DFT results

Formula	Symmetry	Theory	Remark	E$_f$ [eV per atom]
RuNiGaAl	Pmmm	HSE06	-	-0.72
SrMgAl2Si2	P-3m1	HSE06	doubtful: it includes the strain energy of another functional's geometry	-0.22
Sb$_{16}$Te$_5$Se	P2/m	r2SCAN+rVV10	-	-0.06
Mg$_4$NiAu$_2$	R$\bar{3}$m	r2SCAN+rVV10	-	-0.39
AlInGa4SeS5	Cm	LDA	doubtful: it includes the strain energy of another functional's geometry	-0.73
Ag$_2$In$_2$S$_3$Te	C2	HSE06	-	-0.51
CdZnTe$_2$	Pmc2$_1$	HSE06	-	-0.59
Ba$_3$HfSn$_2$O$_9$	P$\bar{3}$m1	WC	doubtful: it includes the strain energy of another functional's geometry	-2.69
NbW$_4$Si$_{10}$	I4/mmm	BEEF-vdW	-	-0.34
Ta$_3$WMo$_2$	Cmmm	PBEsol	-	-0.09
Mg$_3$Ir$_2$Ag	P4/mmm	HSE06	doubtful: it includes the strain energy of another functional's geometry	-0.35
Nb2Mo6CN7	P3m1	r2SCAN+rVV10	doubtful: it includes the strain energy of another functional's geometry	-0.72